Calculated properties

Ti₂Pt₂GeSi (P4̄m2, No. 115), neutral Pt-on-Ge antisite (Pt_Ge), under -0.75% of biaxial strain in the (001) plane, 48-atom cell
functional: HSE
calculated maximum bandgap in the neighbourhood of the Fermi energy: 0.738 eV
calculated energy of the lowest unoccupied state relative to the highest occupied state: 0.000 eV
net spin magnetic moment per cell: 2 μ_B
highest spin magnetic moment among all atomic sites: 0.189 μ_B

Sb₄SeS₃I₄ (Pm, No. 6)
functional: SevenNet-0+D3(BJ) (machine-learned potential)
volume per atom: 29.5 Å³/atom

Hf3VO8 (Cm)
functional: r²SCAN
calculated VBM–CBM gap: 1.22 eV

ZrTa₂C₃(010) (Immm, No. 71), 9.1 Å film
functional: r²SCAN
remark: doubtful: it includes the strain energy of another functional's geometry
surface energy per unit area: 1.56 J m⁻²

LaCo₂B₂(100) (I4/mmm, No. 139), 7.1 Å film
functional: vdW-DF2
remark: doubtful: it includes the strain energy of another functional's geometry
surface energy per unit area: 2.03 J m⁻²

lutetium(III) fluoride(112̄0) (P3̄m1, No. 164), 3.9 Å film
functional: PET-OMat-S (machine-learned potential)
surface energy per unit area: 0.16 J m⁻²

β-Si3N4 (P63/m), neutral N interstitial, 28-atom cell, Si-rich
functional: SevenNet-l3i5 (machine-learned potential)
formation energy: 6.73 eV

Zr3VO8 (Immm)
functional: GGA-PBE
ΔE_f: -3.07 eV atom⁻¹

3C-metallic silver, Fe at a substitutional site (Fe_Ag), 1 in 27
functional: WC
remark: doubtful: it includes the strain energy of another functional's geometry
ΔE_sub: 1.42 eV

Ge₄SnSiN₈ (R3m, No. 160)
functional: rVV10
volume per atom: 10.9 Å³/atom

Co₃Al₂Fe (P3̄m1, No. 164)
functional: WC
magnetic moment: 0.83 μ_B/atom

germanium(IV) oxide, thin (001)-oriented layer, about 7 Å thick
functional: HSE06@PBE
ionization potential (IP): 8.49 eV

Ru₂GeSi(001) (P2₁, No. 4), 14.5 Å film
functional: MACE-MPA-0 (machine-learned potential)
surface energy per unit area: 1.93 J m⁻²

Hg5S2Se2Te (Imm2), (100) surface, 8.7 Å film
functional: GGA-PBEsol
surface energy per unit area: 0.19 J m⁻²

LuIn₃Al₄O₁₂ (R3, No. 146)
functional: SevenNet-l3i5 (machine-learned potential)
bulk modulus K: 164 GPa

hexagonal Laves phase Be₂V(101̄0), 11.3 Å film
functional: GGA-PBEsol
mean NN distance: 2.208 angstrom
film thickness measured between the outermost atomic centers: 9.977 angstrom
shortest interatomic distance d_min: 2.087 angstrom

NaMgBO₃ (C2/c, No. 15), Li atom occupying a Na lattice site (Li_Na), 1 in 6
functional: SevenNet-l3i5 (machine-learned potential)
ΔE_sub: -0.03 eV

Zn₄SeS₃ (P4̄3m, No. 215)
functional: LAK
remark: doubtful: it includes the strain energy of another functional's geometry
ΔE_f: -1.04 eV atom⁻¹

Cs₄BiNbBr₁₂ (R3̄m, No. 166)
functional: HSE06@PBE
calculated VBM–CBM gap: 1.60 eV

ZrTiSe₂Te₂ (Pm, No. 6), 2D sheet, 2 layers
functional: LDA
remark: doubtful
D(E) averaged from about 0.2 eV below to about 0.2 eV above E_F: 0.281 states/eV per atom

TaMo4 (Fmmm), (010) surface, 4.5 Å film
functional: PW91
electron work function: 4.28 eV

rock salt titanium(III) nitride(001), 4.2 Å film
functional: RPBE
remark: doubtful: it includes the strain energy of another functional's geometry
surface energy per unit area: 1.02 J m⁻²

perovskite calcium ruthenium trioxide(100), 11.1 Å film
functional: GGA-PBEsol
magnetic moment: 0.30 μ_B/atom

zirconium titanate(100) (C2/m, No. 12), 5.1 Å film
functional: GGA-PBEsol
electron affinity (EA): 3.74 eV

NbTiGe2 (Cmmm), (010) surface, 9.5 Å film
functional: GGA-PBE
D(E) averaged from about 0.2 eV below to about 0.2 eV above E_F: 0.697 states/eV per atom

InTe, I substituting for Te in a sheet, 12.5% I
functional: GGA-PBE
remark: doubtful
electron work function: 3.93 eV

Au₂InGa₂ (P6₃/mmc, No. 194), Al atom occupying an In lattice site (Al_In), 1 in 6
functional: r²SCAN
unit-cell parameter a: 4.189 angstrom
lattice parameter c: 13.06 angstrom
⟨d_NN⟩ (dopant site, 6-fold coordination): 2.701 angstrom
relative change in volume per atom: -1.480 %

Ag2Se (Cmcm), (010) surface, 15.5 Å film
functional: GGA-PBEsol
mean NN distance: 2.517 angstrom
film thickness measured between the outermost atomic centers: 15.14 angstrom
shortest interatomic distance d_min: 2.481 angstrom

Cd₃Hg₃S₂Se₄ (P3m1, No. 156), Br atom occupying a Se lattice site (Br_Se) (site 2 of 4), 1 in 12
functional: GGA-PBEsol
remark: doubtful: it includes the strain energy of another functional's geometry
ΔE_sub: -0.10 eV

InAlPSb (R3m), neutral Sb vacancy, 28-atom cell, from the pure elements
functional: PET-MAD-S 1.6 (machine-learned potential)
formation energy: -0.09 eV

Al₈C₄SO₃ (R3m, No. 160)
functional: PBE+D2
remark: doubtful: it includes the strain energy of another functional's geometry
excess enthalpy over a mechanical mixture of R3m Al₂CO and R3m Al₂CS: 59.81 meV atom⁻¹

LiF (Fm-3m), (110) surface, 12.9 Å film
functional: rSCAN
electron affinity (EA): 0.71 eV
expt.: LiF (Fm-3m): electron affinity 1 eV (nanostructure, 15 nm nanocrystalline film on Si(001), not epitaxial, (e)